DFT results

At the PET-OMat-S (machine-learned potential) level, a (100) slab of Cs2TiBrICl4 in I4mm (7.4 Å film) shows a surface energy γ of 0.1 J m⁻².
At the PET-MAD-S 1.6 (machine-learned potential) level, In3PAsSb in Cm (remark: without LO-TO splitting) shows a highest Γ-point phonon frequency of 303 cm-1.
According to LDA, a (010) slab of indium gallium arsenide InGa5As6 in Cm (6.2 Å film) has an IP of 5.3 eV.
At the r2SCAN+D3(BJ) level, a (100) slab of strontium gold silicide SrAuSi3 in I4mm (6.6 Å film) (remark: doubtful: it includes the strain energy of another functional's geometry) shows a surface energy γ of 1.0 J m⁻².
According to SevenNet-0 (machine-learned potential), intermetallic Fe2PtNi9 in Cmmm has an enthalpy of formation of 0.0 eV per atom.
At the PBEsol level, a (100) slab of ordered AlP0.6As0.4 in Imm2 (3.9 Å film) shows a theoretical E_gap of 2.1 eV.
According to PBEsol, a (100) slab of B3NP2 in Imm2 (7.5 Å film) has a theoretical E_gap of 0.8 eV.
At the vdW-DF2 level, a (10-10) slab of titanium iron sulfide TiFeS2 in P-3m1 (5.8 Å film) (remark: doubtful) shows a density of states N(E) averaged over approximately E_F ± 0.2 eV of 0.825 states/eV per atom, a DOS spin polarization near E_F of -66.62 % and a maximum atom-resolved spin moment of 2.642 μB.
At the PET-OMat-S (machine-learned potential) level, TiGa3 in Pm-3m shows an enthalpy of formation of -0.3 eV per atom.
According to PBE, a (110) thin film of BN (about 8 Å thick) has an IP of 6.6 eV.
According to ADP (force field), a (111) slab of body-centered cubic Ta (12.5 Å film) has a surface energy γ of 3.2 J m⁻². Measurements on Ta (bcc, Im-3m) find a mean surface energy of 2.8 J/m².
At the LDA level, a neutral Te-site vacancy in a sheet of hafnium telluride HfTe2 (36-atom cell) shows a WF of 4.9 eV.